formula  symmetry  system  theory  remark  result
Cu4O5  No. 5  -  r2SCAN+U+rVV10  -  shear modulus 43 GPa; Young's modulus of elasticity 115 GPa
CdSb2  No. 98  -  HSE06  -  theoretical energy gap 0.41 eV
Ti4CoBe3  R-3m  (10-17) surface  r2SCAN  -  surface energy 2.54 J/m²
F20O5Te4W  No. 2  -  r2SCAN+rVV10  -  average volume per atom 14.9 Å^3/atom
ordered AlSb0.75As0.25  No. 215  -  G0W0 from r2SCAN, before the exciton  -  theoretical fundamental gap from G0W0 without electron–hole interaction 1.70 eV
Al2FeOsTa2  No. 63  -  r2SCAN  -  mean formation energy of a set of vacancies 2.69 eV
LiMg2Zr2TaN6  Fdd2  -  r2SCAN  -  total magnetic moment per atom 0.00 μ_B/atom
(001) Ga3Si5Te8Zr8 surface  No. 6  -  r2SCAN  -  surface energy 0.07 J/m²
Li3Bi3Te2O12  Ia-3d  -  r2SCAN  -  crystal density 7.31 g/cc; energy relative to competing phases -17 meV per atom; E_coh 4.04 eV atom⁻¹
AgBe4Au7O16  C2/m  -  r2SCAN+rVV10  -  formation energy per atom -0.98 eV atom⁻¹
B4As3S4  P312  -  r2SCAN+rVV10  -  total magnetic moment per atom 0.00 μ_B/atom
CsNO3  R3m  (11-20) surface  r2SCAN+rVV10  -  surface energy 0.27 J/m²
STi3  No. 63  -  r2SCAN  -  formation energy per atom -0.92 eV atom⁻¹
(011) La2Pd6Si surface  No. 71  -  RPBE  on (011), C next to Pd, O to La and Pd  RPBE dissociative adsorption energy of CO2 (adjacent fragments) 0.64 eV
CuGe2  Fm-3m  -  r2SCAN  -  total magnetic moment per atom 0.00 μ_B/atom
(0001) Mo3N4 surface  No. 166  -  r2SCAN  -  work function φ 7.30 eV
InSbSe3  No. 150  -  vdW-DF-cx  -  average volume per atom 27.1 Å^3/atom
La2Th  No. 166  spin-unpolarized  r2SCAN+rVV10  -  average volume per atom 34.6 Å^3/atom
As6GeRe3  No. 139  -  r2SCAN+rVV10  -  theoretical energy gap 0.30 eV
ordered In0.5Ga0.5S  No. 31  -  r2SCAN  -  crystal density 4.47 g/cc; energy relative to competing phases 54 meV per atom; E_coh 3.47 eV atom⁻¹
RbSc4Zr3N8  C2/m  -  r2SCAN  -  crystal density 5.32 g/cc; energy relative to competing phases 13 meV per atom; E_coh 6.42 eV atom⁻¹; Fermi-level density of states 0.11 per eV per atom
Ca2CdO4Sr  No. 139  Na substituting for Ca  the study of a defect (r2SCAN, against HSE06's band edges)  -  defect formation energy (DFE) with E_F at the center of the band gap, under defect-favoring growth conditions -0.70 eV
FeGe2Sc  No. 55  elements: metals  r2SCAN  -  formation energy of the most stable exchange antisite pair 1.78 eV
K2AuAs  Cmcm  -  HSE06  -  theoretical direct gap E_g^dir 1.58 eV; theoretical fundamental gap including spin–orbit effects 1.44 eV
Cd4Ni3O10  No. 14  -  HSE06  -  theoretical energy gap 2.00 eV
Rb8OsMo7Sb8O48  Cm  -  HSEsol  the magnetic order is undecided  site magnetic moment (max.) 0.72 Bohr magnetons; magnetization 0.02 T
(10-1) BC16Ga15TiV47 surface  No. 1  -  r2SCAN  -  surface energy 2.28 J/m²
Al2Ca3Hf2O12Si  No. 142  -  r2SCAN+U ΔSCF, scaled to measurement  -  estimated energy of the first Ce³⁺ 4f–5d absorption band 2.97 eV
Hf2HgSnB3  P-3m1  -  r2SCAN  -  average volume per atom 15.2 Å^3/atom
AlB2Fe2  No. 10  elements: metals  r2SCAN  -  formation energy of the most stable exchange antisite pair 2.19 eV
Zn8Ga4TaSb3N16  P1  (010) surface  r2SCAN  -  surface energy 1.34 J/m²
Pt3Sb4Zr3  No. 220  H interstitial defect  r2SCAN  -  binding energy of a single interstitial H atom -1.31 eV; partial atomic volume of a single added H atom 4.2 Å3; total magnetic moment of the cell with one extra H atom relative to the pristine cell 0.00 Bohr magnetons